{"compound": "OH-covered a-SiO2 with 4.1 OH nm⁻²", "system": "reaction O-SiH2(NEt2)* → O-SiH3* + EtN=CHMe (β-hydride elimination; following O-H* + SiH2(NEt2)2 → O-SiH2(NEt2)* + HNEt2; the grafted Si is bonded to one O of the surface), 1.45 nm² simulation cell", "method": "transition-state theory on RPBE//r2SCAN+rVV10", "remark": "not checked against measurements; one patch of a glass that a learned potential made", "common logarithm of the reaction rate constant over the barrier (s⁻¹) at T = 100 °C": -19.9, "common logarithm of the reaction rate constant over the barrier (s⁻¹) at T = 200 °C": -13.0, "common logarithm of the reaction rate constant over the barrier (s⁻¹) at T = 300 °C": -8.5, "common logarithm of the reaction rate constant over the barrier (s⁻¹) at T = 400 °C": -5.3}
{"compound": "4H-SiC (space group P6₃mc) with 1.56% of the C atoms replaced by As (7.6×10²⁰ cm⁻³)", "system": "periodic supercell, dopant charge state q = 0, h site next to 4 Si, undoped r2SCAN cell parameters, site point group 3m, SOC not included", "method": "TASK on r2SCAN geometries", "remark": "the same calculation in HSE06 missed its lab check; another form is close in energy, and other methods may prefer it", "computed change in E_g on adding as many electrons to the undoped host in jellium [eV]": -0.020, "optical mass of the pristine host at the same free-electron density with compensating jellium [m₀]": 0.407, "unscreened plasma energy ħω_p of the undoped host at the same electron density in jellium [eV]": 1.60}
{"compound": "Ni + Nb system (two neutral atoms in free space)", "system": "zero of energy at infinitely separated atoms, lowest electronic state obtained", "method": "scalar-relativistic LDA", "remark": "not checked against measurements", "energy relative to the separated atoms at R = 0.6 Å [eV]": 997.8, "energy relative to the separated atoms at R = 0.7 Å [eV]": 534.8, "energy relative to the separated atoms at R = 0.8 Å [eV]": 297.5, "energy relative to the separated atoms at R = 0.9 Å [eV]": 172.2, "energy relative to the separated atoms at R = 1 Å [eV]": 101.6, "energy relative to the separated atoms at R = 1.1 Å [eV]": 59.61}
{"compound": "4-atom Cu nucleus on a Pt(111) substrate", "system": "minimum-energy configuration found, non-reacted with the surface", "method": "r2SCAN+rVV10", "remark": "this method missed its lab check; the program warned about an electronic state", "average adatom–adatom binding energy per atom of the cluster, isolated-adatom reference (positive = attractive) [eV]": 0.19, "detachment energy of one atom to an isolated adatom [eV]": 0.30, "ΔE per atom relative to bulk metal [eV]": 0.22, "binding energy per atom relative to free atoms (positive = bound) [eV]": 3.92, "fragmentation energy, N → 2 + 2 atoms, both fragments adsorbed [eV]": 0.59}
{"compound": "Ru(0001), with a quarter layer of O in hcp hollows (2×2)", "system": "surface O atom (bonded to Ru, and to Si of the adsorbate; 0.8 Å above the adsorbate-free surface's top heavy atom) beside reacted SiHCl3 (split into Cl2Si (on O and Ru), H (on Ru) and Cl (on Ru)), coverage 0.99 per nm²", "method": "r2SCAN+rVV10", "remark": "other products may be lower", "bond distance R(O–Ru) [angstrom]": 2.04, "surface–adsorbate O–Si bond length [angstrom]": 1.61}
{"compound": "amorphous Al2O3 with 7.2 F per nm²", "system": "reaction Al* + 3 F* + 2 SiBr4(g) → Al vacancy + AlFBr2(g) + 2 SiFBr3(g) at a top Al atom (originally bonded to 2 O and 2 F), 1.11 nm² cell", "method": "r2SCAN+rVV10", "remark": "this method missed its lab check on which materials etch; one patch of a glass that a learned potential made; the surface is metastable, as it has a lower form", "net reaction energy per atom removed [eV]": 2.66}
{"compound": "gas-phase reaction Zn(iPr)Cl → ZnHCl + propene", "method": "transition-state theory on PBE0-D3(BJ)", "remark": "not checked against measurements", "log10[k∞(200 °C)/s⁻¹]": -10.4, "log10[k∞(300 °C)/s⁻¹]": -6.2, "log10[k∞(400 °C)/s⁻¹]": -3.2}
{"compound": "gaseous SnEt", "system": "name: ethyltin", "method": "ωB97X-D3(BJ)", "Sn–C distance (center to ligand) [angstrom]": 2.182}
{"compound": "the transition state of the gas-phase reaction Hf(CH3O)(MeCp)2(CH3) + cyclo[OSiH2OSiH2] → Hf(OSiH2OSiH2CH3)(CH3O)(MeCp)2", "system": "singlet path; second reactant: a molecular model of a siloxane ring of two Si; surface modeled: silica", "method": "ωB97X-D3(BJ)", "modulus of the imaginary frequency ω‡ [1/cm]": 67, "Hirshfeld charge of the first reactant fragment [e]": 0.01}
{"compound": "Ir(111), with a quarter layer of O in fcc hollows (2×2)", "system": "O atom (in CHO; bonded to C, and to Ir of the surface) of reacted HCHO (split into CHO (on Ir and O) and H (on Ir)), coverage 0.98 per nm²", "method": "r2SCAN ΔSCF on r2SCAN+rVV10 geometries", "remark": "other products may be lower", "O 1s core-electron binding energy (CEBE) from E_F on a scale anchored to one measured line [eV]": 531.44}
{"compound": "amorphous Ta2O5 film surface with an areal OH density of 4.7/nm²", "system": "reaction O-H* + Ru(tmm)(CO)3 → O-Ru(CO)3(tmm·H)* (Ru(tmm)(CO)3 = tricarbonyl(trimethylenemethane)ruthenium) at a full inhibitor layer of acetylacetone (enol) (bound by Hacac + OH* → C5H7O2* + H2O; 3.1 per nm²), 1.27 nm² periodic slab model", "method": "ωB97M-V//r2SCAN+rVV10", "remark": "not checked against measurements; one patch of a glass that a learned potential made; the slab has a lower form", "saddle-point energy relative to the isolated reactants [eV]": 1.21, "activation barrier from the adsorbed state [eV]": 1.97, "ΔE_TS = E_TS(with inhibitor) − E_TS(without inhibitor), best site on each surface [eV]": 0.96, "ΔE_r for forming the adsorbed products from the non-interacting reactants [eV]": -0.07}
{"compound": "a free-standing (110) film of 8 cation layers cut from polar orthorhombic (Pca21) HfO2", "system": "polar axis c, in-plane lattice relaxed, with areas as cut, bare", "method": "r2SCAN+rVV10", "remark": "this method missed its lab check", "relative change in interlayer spacing from the bulk value for cation layers 1 and 2 (layer 1 at the surface, mean of the two faces) [%]": -18.2, "relative change in interlayer spacing from the bulk value for cation layers 2 and 3 (layer 1 at the surface, mean of the two faces) [%]": 8.0, "relative change in interlayer spacing from the bulk value for cation layers 3 and 4 (layer 1 at the surface, mean of the two faces) [%]": -6.0, "relative change in interlayer spacing from the bulk value for cation layers 4 and 5 (layer 1 at the surface, mean of the two faces) [%]": 3.3}
{"compound": "Si-doped tetragonal HfO2 (P42/nmc) with 6.25% of the cation sites substituted", "system": "no applied stress, one SQS realization with cell contents Hf30Si2O64", "method": "r2SCAN+rVV10", "remark": "this method missed its lab check; the tetragonal cell is distorted, and is tetragonal only on average; the cell is held, and may deform if free; functionals disagree widely", "average low-frequency dielectric constant at constant strain": 44.4, "smallest principal component of the clamped static dielectric tensor": 19.0, "intermediate principal static dielectric constant at constant strain": 45.7, "largest principal static ε_r at constant strain": 68.6}
{"compound": "the gas-phase reaction TaCl3(OiPr)2 → TaCl3(OiPr) + OiPr", "method": "a collision-limit estimate on ωB97M-V//PBE0-D3(BJ)", "remark": "not checked against measurements", "upper-limit estimate of log10(k_∞ / s⁻¹) at T = 200 °C": -24.3, "upper-limit estimate of log10(k_∞ / s⁻¹) at T = 300 °C": -16.5, "upper-limit estimate of log10(k_∞ / s⁻¹) at T = 400 °C": -10.9}
{"compound": "NH3 adlayer on the Al-terminated Al3Ta (110) facet", "system": "periodic surface cell of 1.4 square nanometres", "method": "rev-vdW-DF2", "surface work function at 5.7 adsorbates/nm² [eV]": 2.21, "average net Bader charge on each adsorbate at 5.7 nm^-2 [e]": -0.20}
{"compound": "amorphous InGaZnO4 with 6.9 OH per nm²", "system": "reaction O-SnMe(NMe2)2* + H2O → O-SnMe(NMe2)(OH)* + HNMe2 (co-reactant's ligand exchange; following O-H* + SnMe(NMe2)3 → O-SnMe(NMe2)2* + HNMe2; the grafted Sn is bonded to two O of the surface), 1.16 nm² cell", "method": "r2SCAN+rVV10", "remark": "one patch of a glass that a learned potential made", "interatomic distance of the newly created Sn-O bond in the reaction product [angstrom]": 1.97}
{"compound": "Si–O bond-breaking reaction of the HF2⁻ anion with the silylated oxide or low-κ film model cluster Si(CH3)3-OSi(OH)3 in water", "system": "plus 3 explicit H2O, etchant conc. 1 M, proceeding associatively", "method": "ωB97M-V/SMD//B3LYP-D4", "remark": "this method missed its lab check", "maximum Gibbs energy rise from the reactants or any minimum to a later transition state at 25 °C [kJ mol⁻¹]": 84.7, "lg(k/s⁻¹) per bond from Eyring theory at 25 °C and c(etchant) = 1 mol/L": -2.1, "log10 of the bimolecular Eyring rate constant per bond (L mol⁻¹ s⁻¹, 25 °C, dilute limit)": -2.1}
{"compound": "aqueous conversion of [Co(C2H4NO2)(OH)(H2O)3] (octahedral, quartet, ligand bound by 1 amine N and 1 carboxyl O) to [Co(C2H4NO2)(OH)(H2O)2] (trigonal bipyramidal, quartet, ligand bound by 1 amine N and 1 carboxyl O)", "system": "balanced by liquid water; ligand, in any protonation state: glycinate", "method": "ωB97M-V/SMD//B3LYP-D4 with no outer waters", "remark": "not checked against measurements", "ΔG° at 25 °C [kJ mol⁻¹]": 0.7}
{"compound": "clean (100)-oriented TiN surface", "system": "reaction [C8H10N]* + Ru(EtCp)2 → EtCp* + [C8H10N]Ru(EtCp)* (Ru(EtCp)2 = bis(ethylcyclopentadienyl)ruthenium) at a full inhibitor layer of N,N-dimethylaniline (bound by PhNMe2 → C8H10N* + ½ H2; 2.2 per nm²), 1.78 nm² surface unit cell, gas-phase pressure of 10 Pa", "method": "transition-state theory on r2SCAN+rVV10", "remark": "not checked against measurements; from a constrained structure, not a true saddle; its electronic state is in doubt; with estimated vibrations", "log10 A (s⁻¹), reaction from the adsorbed state, 250 °C": 13.5, "log10 of the first-order rate constant for reaction of the adsorbed species, in s⁻¹, at 250 °C": -53.6}
{"compound": "phosphosilicate glass with one P to eight Si (modelled as Si32P4O74)", "system": "reaction Si-O + HCl → Si-Cl + H-O of one molecule with one Si-O bond, at one 1.63 Å bond picked for a low product, with the attacked Si bonded to 4 O, and the leaving O to 2 Si at an angle of 137° to the bond", "method": "rev-vdW-DF2 on r2SCAN+rVV10 geometries", "remark": "barely checked against measurements; the glass is a bond-switching model; probably about 0.2 eV too low, to judge by coupled cluster on molecules", "energy of the activated complex relative to the free gas and the bare glass [eV]": 2.18}
{"compound": "elementary step Sc(CH3CH(CH2)CH3)Br2* → ScBr2* + CH3CH(CH2)CH3* over Al–Sc-terminated Al3Sc(111)", "method": "optB88-vdW//rev-vdW-DF2", "remark": "this method puts whole depositions too far uphill", "Δ_rE for separately adsorbed species [eV]": 0.23}
{"compound": "bare C54-TiSi2(001)", "system": "Cl atom (bonded to Si, and to Ti of the surface; one of 2 alike) of intact adsorbed SiHCl3, coverage 0.64 per nm²", "method": "RPBE ΔSCF on r2SCAN+rVV10 geometries", "remark": "its lab check passed, but had no case like this; the thin slab distorts; the surface is metastable, as it has a lower form; at best metastable, as a reacted form is lower", "Cl 2p3/2 core-electron binding energy (CEBE) from E_F on a scale anchored to one measured line [eV]": 200.95}
{"compound": "a-In–Ga–Zn–O with cation ratio In:Ga:Zn = 3:1:2", "system": "O atom (bonded to 2 In and 1 Ga; 2.63 Å from the defect) at an O vacancy holding one H (charge +1; as H on metal; the missing O was bonded to 3 In and 1 Zn; nearest metals Zn at 1.8 Å, In at 2.1 Å, In at 2.5 Å, In at 2.6 Å and Zn at 3.6 Å)", "method": "LAK on r2SCAN geometries", "remark": "such values missed their lab check; a learned potential made the glass", "¹⁷O quadrupolar coupling constant C_Q [MHz]": 4.36}
{"compound": "N3≡Ga• dangling bond near the Si3N4/GaN polar-face interfaces", "system": "0.6 Å into the GaN from interface 1, the Ga face, (0001), of GaN against Si3N4, total charge 0, reaction: Ga-H + HF → Ga-F + H2", "method": "r2SCAN meta-GGA", "remark": "one path at one site in one model; a doubtful saddle; no saddle lies above both ends; not checked against measurements", "energy of the activated complex (ref. charge-neutral passivated site alone and free HF) [eV]": 1.57}